DFT results

Q: What does PBEsol give for AuI4Rb5 (space group I4/mmm) (+1.5% biaxial strain in the (001) plane) (remark: without LO-TO splitting)?
A: The highest optical phonon frequency at Γ is 92 1/cm.

Task: estimate the HSE06 result for GaTaO4 (gallium tantalate) (space group Cmmm) (+3% uniaxial strain along [100]).
Answer: theoretical lowest direct bandgap 3.425 eV

Task: estimate the HISS result for Cr3S5SeV (space group P1) (remark: not the ground state).
Answer: electron band mass 0.54 m_0

Q: What does HSE06 give for Mo4Pt (space group R-3m)?
A: The theoretical energy gap is 0.0 eV.